substitutional carbon (C_O) with additional hydrogen near the a-HfO2/a-In3GaZn2O8 heterointerface, 2.5 Å into the amorphous In3GaZn2O8 from interface 1 by r²SCAN (remark: one site in one model; one charge is only metastable; the glass itself may hold the carrier; the passivant doesn't stay bonded at the defect; includes a wider rearrangement of the stack; its depth differs with its charge; the same calculation in HSE06 missed its lab check) => transition level above valence band of amorphous In3GaZn2O8 (+7/+5) 1.33 eV, transition level above valence band of amorphous In3GaZn2O8 (+5/+3) 1.50 eV, transition level above valence band of amorphous In3GaZn2O8 (+4/+3) -0.43 eV, transition level above valence band of amorphous In3GaZn2O8 (+3/-1) 1.68 eV